Computed values

When the breaking of the Si-N bond by F⁻(aq) in silicon nitride modeled as the cluster Si(NH₂)₂(OH)-NH₂ (3 additional explicit water molecules, 1 M etchant, associative mechanism) is calculated with LC-ωPBE-D3(BJ)/SMD//B3LYP-D4 (remark: this method missed its lab check), the ΔG for forming the fourth intermediate, an adduct, from the isolated reactants at 25 °C is 36.4 kJ/mol and the relative Gibbs energy of intermediate 5 (adduct, 25 °C, separated reactants = 0) is 36.5 kJ/mol.

We ran LAK on r²SCAN geometries on an In atom (bonded to 5 O; 3.39 Å from the defect) at interstitial H (charge +1; as a hydroxyl; nearest metals Zn at 2.3 Å, Ga at 2.5 Å, In at 2.6 Å, In at 3.4 Å and In at 3.4 Å) in a-InGaZnO (In:Ga:Zn = 4:1:1) (remark: such values missed their lab check, which had only other elements; a learned potential made the glass; includes a lasting rearrangement of the glass) and found that its indium-115 quadrupolar coupling C_Q is 164 MHz.

We ran r2SCAN on the recoil ejection of AlF from the surface of α-Al₂O₃(0001) (initially bare) modified by replacing O with 2 F, 0.7 nm⁻² (AlF kicked as a whole normal to and out of the surface, 2 Al-O and 1 Al-F bonds to the surface, Al lying 1.63 Å below the top atom, 1.37 nm² lateral cell, 0 K) and found that its mean length of its Al-O bonds to the surface before the kick is 1.72 Å, its Al–F bond length to the surface before the recoil is 1.85 Å, its intragroup Al-F bond length before the kick is 1.65 Å, its initial net Bader charge of the group is 1.64 e, its Bader charge on the kicked Al atom before the kick is 2.49 e and its pre-recoil average Bader net charge of the fluorine atoms bonded to it is -0.91 e.

When Sn on Hf's site next to W on Hf's site in monoclinic HfO2 in P21/c (charge 0, spin 1, about C1 symmetry, nucleus: O with 1 W at 2.13 Å and 3 Hf at 2.14 to 2.26 Å, 2.13 Å from the atom with the most spin) is calculated with r²SCAN on HSE06 geometries (remark: in a test radical the isotropic part was over 25% off the all-electron value), the ¹⁷O Fermi contact term is -3.49 MHz and the anisotropic part b of the ¹⁷O hyperfine interaction (A∥ = a_iso + 2b) is -2.56 MHz.